DFT results

Formula, Symmetry, Theory, Calculated electronic band gap [eV]
SnBiSe3, R-3, optB88-vdW, 0.16